Computed values

crystal & symmetry & functional & result & experiment \\
\hline
orthorhombic dimanganese boride & - & r2SCAN meta-GGA & calculated band gap 0.00 eV & Mn2B (phase not stated): band gap = 0 eV (a metal, no gap) \\
NiAs-type titanium monoantimonide & - & r2SCAN meta-GGA & bulk modulus 94 GPa & - \\
MnAsO3 & Pnma & r2SCAN+U & density 4.34 g/cm³; energy above competing phases 80 meV/atom & - \\
hexagonal Nb$_3$Se$_4$ & #176 & r2SCAN meta-GGA & net moment 0.00 μB per atom & - \\
Ba2ScSbO6 & Fm-3m & r2SCAN meta-GGA & density 6.42 g/cm³; energy above competing phases -126 meV/atom; cohesive energy 5.72 eV/atom & Ba2ScSbO6 (tetragonal): density = 6.54 g/cm³ \\
ScSb5O9 & Cm & G0W0 from r2SCAN (with r2SCAN's spin-orbit coupling added) & calculated least direct gap by G0W0 with spin-orbit coupling 4.00 eV; calculated excess of the least direct gap over the band gap by G0W0 with spin-orbit coupling 0.26 eV & - \\
Cs2ZrSe3 & Cmcm & r2SCAN+rVV10 & volume 36.8 Å³ per atom & - \\
tetragonal CoNiGa$_2$ & #123 & r2SCAN meta-GGA & density 9.02 g/cm³; energy above competing phases 35 meV/atom; cohesive energy 4.04 eV/atom; states at Fermi level 0.35 per eV per atom & - \\